Calculated properties

compound & case & functional & remark & result \\
\hline
adsorbed Fe cluster of size n = 2 on an isolated MoS₂ monolayer with a 1/16 fraction of S vacancies in its top S plane & most stable configuration found, no reaction with the surface & HSE06+D3(BJ)//r²SCAN+rVV10 & the same calculation in r2SCAN+rVV10 missed its lab check; each separated part has a vacancy of its own; its magnetic state differs between methods & binding energy per atom against isolated adatoms (positive if bound) -0.94 eV; energy to detach one atom as an isolated adatom -1.89 eV \\
Mg4 cluster on Mo(110) & most stable configuration found, no reaction with the surface & RPBE & the same calculation in r2SCAN+rVV10 missed its lab check; a larger cell may hold a lower, longer shape & binding energy per atom against isolated adatoms (positive if bound) 0.09 eV; energy to detach one atom as an isolated adatom 0.14 eV; energy per atom relative to the bulk metal -0.45 eV; binding energy per atom against free atoms (positive if bound) 1.79 eV; energy to split into adsorbed clusters of 2 and 2 atoms 0.19 eV \\
a 3-atom Rh cluster on bare InP(110) & lowest form found, including any reaction with the surface & rev-vdW-DF2 & the same calculation in r2SCAN+rVV10 missed its lab check; an atom lies within the surface; it reacts with the surface, and a lower structure may well be missing & binding energy per atom against isolated adatoms (positive if bound) 0.55 eV; energy per atom relative to the bulk metal 0.09 eV \\
6-atom palladium cluster on the bare (0001) face of β-Si₃N₄ & most stable configuration found, no reaction with the surface & HSE06+D3(BJ)//r²SCAN+rVV10 & the same calculation in r2SCAN+rVV10 missed its lab check; a larger cell may hold a lower, longer shape; the surface is metastable, as it has a lower form; the flat form isn't level & binding energy per atom against isolated adatoms (positive if bound) -0.01 eV; binding energy per atom against free atoms (positive if bound) 3.74 eV; energy to split into adsorbed clusters of 4 and 2 atoms -0.49 eV \\
a 2-atom W cluster on hydroxylated α-Al2O3(0001), with 15.3 bridging OH per nm² & lowest form found, unreacted with the surface & rev-vdW-DF2 & the same calculation in r2SCAN+rVV10 missed its lab check; may include a change of the surface itself; the intact adatom is only metastable; rests on an intact structure that is metastable against reacting with the surface & binding energy per atom against isolated adatoms (positive if bound) 2.10 eV; energy to detach one atom as an isolated adatom 4.21 eV \\
Sb_3 on NH-terminated TiN(111), NH filling every site of the next N layer & most stable configuration found, no reaction with the surface & r²SCAN+rVV10 & this method missed its lab check; a lower flat form between the capping groups may have been missed; the intact adatom is only metastable; an idealized termination & binding energy per atom against isolated adatoms (positive if bound) 1.54 eV; energy to detach one atom as an isolated adatom 2.28 eV \\
a 4-atom Ti cluster on monolayer MoTe2 & lowest form found, unreacted with the surface & HSE06+D3(BJ)//r²SCAN+rVV10 & the same calculation in r2SCAN+rVV10 missed its lab check; rests on an intact structure that is metastable against reacting with the surface; the program warned about an electronic state & binding energy per atom against isolated adatoms (positive if bound) 0.80 eV; binding energy per atom against free atoms (positive if bound) 2.78 eV; energy to split into adsorbed clusters of 2 and 2 atoms 1.50 eV \\
a 6-atom Nb cluster on Si(111), with one CH3 on each top Si atom & lowest form found, unreacted with the surface & rev-vdW-DF2 & the same calculation in r2SCAN+rVV10 missed its lab check; an atom lies within the surface; may include a change of the surface itself; includes the cost of raising sunken adatoms to the surface; rests on an intact structure that is metastable against reacting with the surface & binding energy per atom against isolated adatoms (positive if bound) 1.28 eV; energy to detach one atom as an isolated adatom 2.34 eV \\
a 4-atom Ta cluster on Rh(111) & lowest form found, unreacted with the surface & RPBE & the same calculation in r2SCAN+rVV10 missed its lab check & binding energy per atom against isolated adatoms (positive if bound) -0.26 eV; energy to detach one atom as an isolated adatom -0.18 eV; energy per atom relative to the bulk metal 0.47 eV; binding energy per atom against free atoms (positive if bound) 7.01 eV; energy to split into adsorbed clusters of 2 and 2 atoms -0.24 eV \\
Co4 cluster adsorbed on the bare (100) surface of distorted cubic TaN & most stable configuration found, no reaction with the surface & r²SCAN+rVV10 & this method missed its lab check; the intact adatom is only metastable; the slab's magnetism may be an artefact; a soft, vacancy-free slab, unlike the real crystal; the flat form isn't level & binding energy per atom against isolated adatoms (positive if bound) 0.66 eV; energy to detach one atom as an isolated adatom 0.78 eV \\
Ag2 cluster adsorbed on clean RuAl(110) & most stable configuration found, no reaction with the surface & r²SCAN+rVV10 & this method missed its lab check; the program warned about an electronic state; the slab's magnetism may be an artefact & binding energy per atom against isolated adatoms (positive if bound) 0.14 eV; energy to detach one atom as an isolated adatom 0.29 eV; energy per atom relative to the bulk metal 0.25 eV; binding energy per atom against free atoms (positive if bound) 2.92 eV \\
cluster of 2 silver atoms on adsorbate-free CoSi₂(111) whose surface is a Si-Co-Si trilayer & most stable configuration found, no reaction with the surface & r²SCAN+rVV10 & this method missed its lab check & binding energy per atom against isolated adatoms (positive if bound) -0.30 eV; energy to detach one atom as an isolated adatom -0.60 eV; energy per atom relative to the bulk metal 0.03 eV; binding energy per atom against free atoms (positive if bound) 3.14 eV \\
Zn6 cluster adsorbed on clean TaC(100) & most stable configuration found, no reaction with the surface & DFT-PBEsol & the same calculation in r2SCAN+rVV10 missed its lab check; a larger cell may hold a lower, longer shape & binding energy per atom against isolated adatoms (positive if bound) 0.58 eV; energy to detach one atom as an isolated adatom 0.56 eV; energy per atom relative to the bulk metal 0.35 eV; binding energy per atom against free atoms (positive if bound) 1.23 eV; energy to split into adsorbed clusters of 4 and 2 atoms 0.61 eV; energy to split into adsorbed clusters of 3 and 3 atoms 0.66 eV \\
a 2-atom Re cluster on monolayer 1T-HfS2 & lowest form found, unreacted with the surface & DFT-PBEsol & the same calculation in r2SCAN+rVV10 missed its lab check; rests on an intact structure that is metastable against reacting with the surface; a cluster reacted with the surface in this method; its magnetic state differs between methods; the flat form isn't level & binding energy per atom against isolated adatoms (positive if bound) -0.56 eV; energy to detach one atom as an isolated adatom -1.11 eV; energy per atom relative to the bulk metal 4.18 eV; binding energy per atom against free atoms (positive if bound) 4.61 eV \\
a 4-atom Zn cluster on W(110), with half a layer of O in threefold hollows (2×1) & lowest form found, unreacted with the surface & DFT-PBEsol & the same calculation in r2SCAN+rVV10 missed its lab check; a larger cell may hold a lower, longer shape; the flat form isn't level & binding energy per atom against isolated adatoms (positive if bound) 0.13 eV; energy to detach one atom as an isolated adatom -0.18 eV; energy per atom relative to the bulk metal 0.38 eV; binding energy per atom against free atoms (positive if bound) 1.20 eV; energy to split into adsorbed clusters of 2 and 2 atoms -0.14 eV \\
Zn2 cluster on Cu(111) & most stable configuration found, no reaction with the surface & RPBE & the same calculation in r2SCAN+rVV10 missed its lab check & binding energy per atom against isolated adatoms (positive if bound) -0.04 eV; energy to detach one atom as an isolated adatom -0.08 eV; energy per atom relative to the bulk metal 0.05 eV; binding energy per atom against free atoms (positive if bound) 0.69 eV \\